[r²SCAN+rVV10] Hf₀.₅Zr₀.₅O₂:Ca (Pca2₁, 9.38% cation-site substitution, 4.69% of O sites vacant for charge balance), fully relaxed, one Zr₁₅Hf₁₄Ca₃O₆₁ SQS, uniform shift-across (SA) switching path through Pbcm, O passing through the cation planes (remark: a more distorted form of the stress-free polar phase is lower): volume per cation site (at the transition state) = 33.78 Å³, calculated band gap (at the transition state) = 3.8 eV